DFT results

crystal & space group & method & result \\
\hline
Ta$_3$WN$_4$ & P$\bar{6}$m2 & PET-OMAD-S (machine-learned potential) & VRH shear modulus G 187.7 GPa; Young's modulus (Voigt–Reuss–Hill average) 473.3 GPa; elastic constant C$_{11}$ 564.2 GPa; elastic constant C$_{12}$ 195.7 GPa; elastic constant C$_{13}$ 196.1 GPa; elastic constant C$_{33}$ 671.8 GPa \\
GaAl3SbAs3 & Amm2 & GGA-PBEsol & VRH shear modulus G 35.60 GPa; Young's modulus (Voigt–Reuss–Hill average) 90.20 GPa; highest phonon frequency at q = 0 for the cell used in the calculation 362.5 cm-1; GaAl$_3$As$_4$–GaAl$_3$Sb$_4$ mixing energy (Amm2 endmembers as reference) 40.23 meV/atom; Poisson's ratio ν$_H$ in the Hill approximation 0.267; empirical Vickers hardness estimate 5.375 GPa \\
ordered Ta$_{0.5}$Nb$_{0.5}$N & P3m1 & PET-MAD-S 1.6 (machine-learned potential) & VRH shear modulus G 184.2 GPa; Young's modulus (Voigt–Reuss–Hill average) 446.9 GPa; elastic constant C$_{11}$ 499.6 GPa; elastic constant C$_{12}$ 186.6 GPa; elastic constant C$_{13}$ 91.39 GPa; elastic constant C$_{33}$ 599.6 GPa \\
PtNiAl$_2$ & P2$_1$ & MACE-MPA-0 (machine-learned potential) & VRH shear modulus G 72.60 GPa; Young's modulus (Voigt–Reuss–Hill average) 191.1 GPa \\
zircon-type thorium orthogermanate & - & r²SCAN & VRH shear modulus G 56.18 GPa; Young's modulus (Voigt–Reuss–Hill average) 151.7 GPa; elastic constant C$_{11}$ 294.4 GPa; elastic constant C$_{12}$ 60.47 GPa; elastic constant C$_{13}$ 120.6 GPa; elastic constant C$_{33}$ 348.2 GPa \\
Co$_3$Pd & Pmm2 & SevenNet-0 (machine-learned potential) & VRH shear modulus G 53.17 GPa; Young's modulus (Voigt–Reuss–Hill average) 143.4 GPa; Poisson's ratio ν$_H$ in the Hill approximation 0.348 \\
Pd2GeSi & Pmn21 & PET-OMat-S (machine-learned potential) & VRH shear modulus G 44.83 GPa; Young's modulus (Voigt–Reuss–Hill average) 121.0 GPa; Poisson's ratio ν$_H$ in the Hill approximation 0.350; longitudinal acoustic velocity (polycrystalline average) 4.862 km s⁻¹; polycrystalline shear wave velocity 2.336 km s⁻¹; Debye temperature from elastic constants 311.3 K \\
GaAl$_2$AsSb$_2$ & Imm2 & MACE-MPA-0 (machine-learned potential) & VRH shear modulus G 26.96 GPa; Young's modulus (Voigt–Reuss–Hill average) 69.36 GPa; Poisson's ratio ν$_H$ in the Hill approximation 0.286; empirical Vickers hardness estimate 4.071 GPa; longitudinal acoustic velocity (polycrystalline average) 4.511 km s⁻¹; polycrystalline shear wave velocity 2.469 km s⁻¹ \\
ordered Ta$_{0.5}$Nb$_{0.5}$C & P$\bar{6}$m2 & PET-OMat-S (machine-learned potential) & VRH shear modulus G 105.5 GPa; Young's modulus (Voigt–Reuss–Hill average) 280.2 GPa; elastic constant C$_{11}$ 440.6 GPa; elastic constant C$_{12}$ 179.6 GPa; elastic constant C$_{13}$ 151.6 GPa; elastic constant C$_{33}$ 618.9 GPa \\
Hf2SSe2Te & P3m1 & PBE+D3(BJ) & VRH shear modulus G 24.37 GPa; Young's modulus (Voigt–Reuss–Hill average) 58.78 GPa; elastic constant C$_{11}$ 100.2 GPa; elastic constant C$_{12}$ 16.92 GPa; elastic constant C$_{13}$ 10.13 GPa; elastic constant C$_{33}$ 46.57 GPa \\
CoNiGeSi & P2$_1$/m & MACE-MPA-0 (machine-learned potential) & VRH shear modulus G 71.59 GPa; Young's modulus (Voigt–Reuss–Hill average) 187.2 GPa; Poisson's ratio ν$_H$ in the Hill approximation 0.307; longitudinal acoustic velocity (polycrystalline average) 5.999 km s⁻¹; polycrystalline shear wave velocity 3.163 km s⁻¹; Debye temperature from elastic constants 451.7 K \\
FeMoSi2 & P21 & PET-OMat-S (machine-learned potential) & VRH shear modulus G 94.14 GPa; Young's modulus (Voigt–Reuss–Hill average) 242.6 GPa \\
ordered Si$_{0.875}$Ge$_{0.125}$ & P$\bar{4}$3m & LDA & VRH shear modulus G 64.29 GPa; Young's modulus (Voigt–Reuss–Hill average) 157.1 GPa; mixing energy relative to Si and Ge in the Fd$\bar{3}$m structure 4.893 meV/atom; Poisson's ratio ν$_H$ in the Hill approximation 0.222; empirical Vickers hardness estimate 9.708 GPa; longitudinal acoustic velocity (polycrystalline average) 7.983 km s⁻¹ \\
Ba$_2$Sr$_3$Ta$_2$Nb$_2$O$_{15}$ & P3m1 & SevenNet-l3i5+D3(BJ) (machine-learned potential) & VRH shear modulus G 28.32 GPa; Young's modulus (Voigt–Reuss–Hill average) 78.88 GPa; highest phonon frequency at q = 0 for the cell used in the calculation 847.9 cm-1 \\
TlInHf$_2$O$_6$ & Amm2 & MACE-MPA-0 (machine-learned potential) & VRH shear modulus G 22.18 GPa; Young's modulus (Voigt–Reuss–Hill average) 57.78 GPa; highest phonon frequency at q = 0 for the cell used in the calculation 771.5 cm-1; Poisson's ratio ν$_H$ in the Hill approximation 0.302; longitudinal acoustic velocity (polycrystalline average) 3.547 km s⁻¹; polycrystalline shear wave velocity 1.888 km s⁻¹ \\
ordered AlP$_{0.5}$As$_{0.5}$ & Pmn2$_1$ & LDA & VRH shear modulus G 46.00 GPa; Young's modulus (Voigt–Reuss–Hill average) 116.1 GPa; Poisson's ratio ν$_H$ in the Hill approximation 0.262; empirical Vickers hardness estimate 6.946 GPa; longitudinal acoustic velocity (polycrystalline average) 6.739 km s⁻¹; polycrystalline shear wave velocity 3.827 km s⁻¹ \\